Calculated properties

* rhombohedral ScZn3AlO6 (No. 160), (11-20) plane strained biaxially by -1.5%: AM05 calculated bandgap energy 2.30 eV
* vacancy-ordered double perovskite cesium hexabromostannate: r2SCAN+SOC calculated bandgap energy 1.73 eV
* ZrTiIr (Imma): PBEsol+DMFT calculated bandgap energy 0.00 eV
* triclinic Hf3ZrO8 (No. 2): PBEsol calculated bandgap energy 3.12 eV